Formula & Case & Theory & Remark & Result \\
\hline
polar dissociation of [CuH]2(g) into CuH⁺ and CuH⁻ by electron impact & - & r2SCAN-D4//ωB97X-D3(BJ) & not checked against measurements; the double hybrid and the other functionals disagree & thermodynamic energy threshold E_thr at 0 K 10.33 eV \\
amorphous SiO2 with 4.1 OH per nm² & C atom (in a molecule with no bond to the surface; bonded to 2 H, O and C) of intact adsorbed EtOH, coverage 0.69 per nm² & r2SCAN ΔSCF on r2SCAN+rVV10 geometries & its lab check passed, but had no case like this; one small patch, and a learned potential made the glass; the surface is metastable, as it has a lower form & C 1s XPS peak position on a binding-energy scale zeroed at the adsorbate-free surface's vacuum level and calibrated with one measured line 292.15 eV \\
a free-standing (111) film of 8 cation layers cut from monoclinic (P21/c) ZrO2 & with 4 H2O taken up on each face per 49 Å² cell & r2SCAN+rVV10 & not checked against measurements & average bond length in cation layer 1 from the surface (averaged over both surfaces) 2.145 angstrom; average bond length in cation layer 2 from the surface (averaged over both surfaces) 2.140 angstrom; average bond length in cation layer 3 from the surface (averaged over both surfaces) 2.142 angstrom; average bond length in cation layer 4 from the surface (averaged over both surfaces) 2.143 angstrom \\
InGaZnO4 in a low-density amorphous state at 4.75 g/cm³ & O atom (bonded to 2 In and 1 Ga at 1.84 to 2.30 Å), non-defective cell, melt-quench realization 1 & HSE06 on r2SCAN geometries & such values missed their lab check; a learned potential made the glass; the sign means little, as η is near 1 & ¹⁷O quadrupole coupling constant (C_Q) 4.35 MHz \\